We ran PBEsol+DMFT on PdCoO₂ delafossite (+4.5% shear strain between [1-100] and [0001]) and found that its largest screened d-shell local moment in the paramagnetic phase is 0.061 μ_B, its largest instantaneous d-shell magnetic moment is 1.034 μ_B and its quasiparticle mass renormalization is 1.228.
When monoclinic Hf₂ZrTiSi₄ [Pm] is calculated with SevenNet-0 (machine-learned potential), the atomic volume is 16.8 A^3/atom.
When orthorhombic AlRhCu₂Ni₂ [Imm2] is calculated with DFT-PBEsol (remark: without LO-TO splitting), the ω_max(Γ) is 434 cm-1.
We ran DFT-PBEsol on monoclinic Ba₂SrMgTe₄ [P2/m] and found that its incompressibility is 36 GPa.
We ran DFT-PBEsol on C15 NbCo2 [Fd-3m] (-1.2% uniaxial strain along [111]) and found that its density of states within about 0.2 eV of the Fermi energy is 1.565 states/eV per atom, its total energy per atom referenced to zero strain is 2.206 meV/atom and its σ_uniaxial (tensile > 0) is -4.705 GPa.
When RbAsS3 [Immm] (on the lattice of CsAsS3) is calculated with M06-SX, the calculated direct gap Eg,dir is 2.994 eV and the directionally averaged hole effective mass (harmonic mean) is 1.357 m_e.
We ran mBEEF on orthorhombic Mo₂Co₃Si₄ [Imm2] (+1.2% biaxial strain in the (001) plane) and found that its calculated bandgap is 0.00 eV.
When SnPtS4 [P-4m2] is calculated with DFT-r2SCAN, the directionally averaged hole effective mass (harmonic mean) is 0.984 m_e and the energy relative to the Imma ordering is -4.379 meV/atom.
When μ-Nb₇Co₆ (-1% uniaxial strain along [1-100]) is calculated with DFT-r2SCAN, the lattice constant c is 25.93 Å, the D_calc is 9.153 g/cm³, the mean nearest-neighbor separation is 2.524 Å, the min. Nb–1NN distance is 2.500 Å, the longest Nb bond length in the first coordination shell is 3.145 Å and the average Poisson strain is 0.271 %.
When tetragonal IrAg₂Ni [I4/mmm] is calculated with OFR2 (remark: doubtful: it includes the strain energy of another functional's geometry), the formation energy from the elements is 0.47 eV atom⁻¹.
We ran SOGGA on tetragonal Ag₄In₃ [I4/mmm] and found that its formation energy from the elements is -0.04 eV atom⁻¹.
When K2PbBr4 [C2/m] is calculated with DFT-PBEsol, the atomic volume is 35.0 A^3/atom.